Crystal, Space group, Case, Theory, Remark, ΔE_sub [eV]
La₃RhAl₃Sn₂, "P31m, No. 157", "substitutional indium on the tin site, 1/6 substitution", HSE06 hybrid DFT, doubtful: it includes the strain energy of another functional's geometry, 0.6
monoclinic Cu₂SiS₃, "Cc, No. 9", "substitutional tin on the silicon site, 1/6 substitution", PBEsol+D3, doubtful: it includes the strain energy of another functional's geometry, 1.0
TiMo₃S₅Se₃, "P3m1, No. 156", "substitutional phosphorus on the selenium site (site 3 of 3), 1/9 substitution", HSE06+D3(BJ), doubtful: it includes the strain energy of another functional's geometry, 1.6
Be12Pd, I4/mmm, "Cd substituting for Pd, 1 in 4", r2SCAN+rVV10, doubtful: it includes the strain energy of another functional's geometry, 3.3
YPd₃S₄, "Pm3̄n, No. 223", "substitutional bromine on the sulfur site, 1/16 substitution", HSE06 hybrid DFT, -, 1.0
SnPtS₂Te₂, "P3m1, No. 156", "substitutional arsenic on the sulfur site (site 1 of 2), 1/8 substitution", DFT-LDA, doubtful: it includes the strain energy of another functional's geometry, 0.7
InGa₂AlSb₄, "P4̄2m, No. 111", "substitutional tin on the gallium site, 1/8 substitution", HSE06 hybrid DFT, doubtful: it includes the strain energy of another functional's geometry, 1.2
LiTl4F5, I4/m, "S substituting for F (2-fold site), 1 in 15", DFT (PBEsol), -, 5.0